Task: estimate the DFT-PBEsol result for InPS$_4$ (I$\bar{4}$) (ε$_{biax}$ = -1.5% in the (100) plane).
Answer: lowest optical phonon frequency at Γ (imaginary shown as negative) 79.66 cm-1, orientationally averaged electronic relative permittivity ε$_r$,∞ 6.148 and mean long-wavelength refractive index 2.480
In the lab, unstrained InPS4 (I-4) shows a refractive index of 2.3784 (at 577 nm, in the basal plane).

Task: estimate the PET-OMAD-S (machine-learned potential) result for YAl$_4$N$_5$ (I4/m).
Answer: V/N 9.7 A^3/atom